Calculated properties

Q: What does ωB97M-V//ωB97X-D3(BJ) give for the gas-phase ion-pair process e⁻ + WF$_{5}$(NCO) → WF$_{5}$⁺ + NCO⁻ + e⁻ (remark: not checked against measurements)?
A: The thermodynamic threshold energy at 0 K is 9.25 eV.

Task: estimate the RPBE + transition-state theory with r2SCAN vibrations result for the Al adatom on Al/Sc-terminated L12 Al3Sc(100) (ideal cut, lowest-energy termination) (remark: the same calculation in r2SCAN missed its lab check on pure metals' adatoms).
Answer: decimal logarithm of the defect diffusivity in cm²/s at 300 °C -3.4, lg(δD) for surface mass transport, δD in cm³/s, T = 100 °C, stoichiometric crystal -26.4, lg(δD) for surface mass transport, δD in cm³/s, T = 300 °C, stoichiometric crystal -20.2 and lg(δD) for surface mass transport, δD in cm³/s, T = 400 °C, stoichiometric crystal -18.5

Task: estimate the harmonic transition-state theory on optB88-vdW//rev-vdW-DF2 result for the elementary step SiHBr$_{3}$* → SiHBr$_{2}$* + Br* over the silicon-terminated (021) facet of C49-phase TiSi$_{2}$ (axis convention a < c < b) (remark: the same calculation in rev-vdW-DF2 missed its lab check on barriers; the saddle is mainly another motion than the bond's breaking; further bonds break past the saddle).
Answer: decadic logarithm of the forward rate coefficient in s⁻¹ at 200 °C 10.4, decadic logarithm of the forward rate coefficient in s⁻¹ at 300 °C 10.7, decadic logarithm of the forward rate coefficient in s⁻¹ at 400 °C 11.0, log10 of the reverse rate coefficient in s⁻¹ per surface site at 300 °C, for unit coverages of the reacting species -0.4 and log10 of the reactive uptake coefficient per gas-surface collision at T = 300 °C -1.8

Q: What does CCSD(T)//ωB97X-D3(BJ) give for the bimolecular gas-phase insertion step SiH$_{2}$ + Al(CH$_{3}$)$_{2}$Cl → Al(SiH$_{2}$Cl)(CH$_{3}$)$_{2}$ (remark: the same calculation in ωB97M-V missed its lab check on activation energies)?
A: The TS enthalpy at 298 K relative to separated reactants (singlet pathway, step 2 of 2) is -137.3 kJ mol⁻¹.

Task: estimate the HSE06 ΔSCF on r2SCAN+rVV10 geometries result for a surface O atom (bonded to H, and to C of the adsorbate; 0.2 Å below the adsorbate-free surface's top heavy atom) beside reacted CF2 (turned into CH2F2O (with H2O from the slab, with no bond to the surface)) on amorphous Al$_{2}$O$_{3}$ surface with OH at an areal density of 7.2 nm⁻² (coverage 0.90 per nm²) (remark: its lab check passed, but had no case like this; one small patch, and a learned potential made the glass; the surface is metastable, as it has a lower form; other products may be lower).
Answer: O 1s XPS peak position on a binding-energy scale zeroed at the adsorbate-free surface's vacuum level and calibrated with one measured line 540.59 eV and O 1s chemical shift referenced to the substrate's own O 1s line 4.60 eV

Q: What does DD-PBE0 on HSE06 geometries give for the H$_\text{i}$–O$_\text{i}$ complex in monoclinic InGaZnO$_{4}$ (IGZO) (space group P2/m) (Ga and Zn ordered in rows, charge 0, spin 1/2, about C1 symmetry, nucleus: In with 6 O at 2.16 to 2.24 Å, 5.07 Å from the atom with the most spin) (remark: this charge is never the stable one; the isotropic part lacks core polarization)?
A: The isotropic part of the ¹¹⁵In hyperfine interaction is -5.41 MHz and the axial component of the ¹¹⁵In hyperfine tensor, (A∥ − a$_{iso}$)/2 is -0.10 MHz.

Q: What does r2SCAN give for interfacial N at coincident Ru(0001)/TiN(001) (most stable site, one solute atom per 1.01 nm², matched at 16:11 surface cells, rotated by 4.3°, TiN strained by 3.1% and -0.2%) (remark: an idealized interface, with no sites tried inside the TiN)?
A: The distance between the nitrogen solute and its closest ruthenium neighbor is 1.89 Å, the distance between the nitrogen solute and its closest titanium neighbor is 1.96 Å, the nearest N neighbor distance of the N solute is 2.33 Å, the Bader charge of the nitrogen solute is -1.15 e and the V$_{Voronoi}$ of the N solute is 8.6 Å3.

Q: What does r2SCAN-D4//PBE0-D3(BJ) give for the gas-phase reaction Lu(NEt2)3 → Lu(NEt2)2 + NEt2 (remark: not checked against measurements)?
A: The BDE_298 is 336.2 kJ mol⁻¹.

Q: What does r2SCAN+rVV10 give for the reaction O-H* + Mo(NMe2)4 → O-Mo(NMe2)3* + HNMe2 (Mo(NMe2)4 = tetrakis(dimethylamido)molybdenum) on Cu2O(100) with 5.6 bridging OH per nm² (a model of copper's native oxide) (1.43 nm² cell)?
A: The Bader partial charge on the reacting O atom in the transition-state structure is -1.17 e, the Bader partial charge on the reacting H atom in the transition-state structure is 0.53 e, the Bader partial charge on the reacting Mo atom in the transition-state structure is 1.86 e and the Bader partial charge on the reacting N atom in the transition-state structure is -1.19 e.

Q: What does DD-PBE0 give for O at an interstitial site in amorphous Ga-Zn oxide (Ga:Zn = 1:5 at. ratio) (at a site where it rests at charge 0 as a peroxide ion, with O bonded to Zn at 2.03 Å, Zn at 2.04 Å, Zn at 2.06 Å, and O bonded to Zn at 1.93 Å, Zn at 2.10 Å) (remark: a learned potential made the glass; not checked against measurements, and a related check on crystals missed; a single hole may be bound too weakly; one site in one model)?
A: The correlation energy U is -0.56 eV.

Task: estimate the PBEsol result for randomly distributed Si vacancies in hexagonal Pd$_{2}$Si (palladium silicide) (space group P$\bar{6}$2m) (12.2 per 100 lattice sites, or 37% of the Si sites) (remark: the lattice partly rebuilt itself on relaxing; a cell changed shape, which a film might not allow).
Answer: minimum interatomic distance r$_{min}$ for Si-Si pairs 2.62 Å, minimum Si–Pd nearest-neighbor distance 2.27 Å and minimum interatomic distance r$_{min}$ for Pd-Pd pairs 2.52 Å

Task: estimate the RPBE result for a Si dangling bond (backed by three Si, a centre of the Pb family) near the interface of Si(110)/SiO$_{2}$ system (0.7 Å into the Si from interface 2, total charge 0, reaction: Si• + H2O → Si-OH + H) (remark: one path at one site in one model; the bonds that change differ from those named; the released atom ends up bonded, not free; the products have a lower arrangement; not checked against measurements).
Answer: activation energy for the reverse reaction, E$_{a}$,r 0.51 eV